Simulation summary

We ran r2SCAN on AlB₃As₄ in Imm2, orthorhombic and found that its calculated bandgap energy is 0.65 eV. When antiperovskite La₃InN (-1% isotropic strain within the (001) plane) is calculated with r2SCAN, the lowest optical-branch frequency at the BZ center (negative for an imaginary mode) is 81.49 cm-1. When tetragonal PbTiO3 in P4mm (+3% uniaxial strain along [001], other dimensions held) is calculated with PBE (remark: doubtful: it relaxed to a cell whose proportions differ from the given one's by over 8%), the direction-averaged hole mass mh (harmonic mean) is 0.634 m0, the E_strain is 1.669 meV per atom and the tension-positive uniaxial stress is 1.327 GPa. When CaCdAsI in Pmm2, orthorhombic is calculated with TASK, the electron effective mass is 0.27 m0.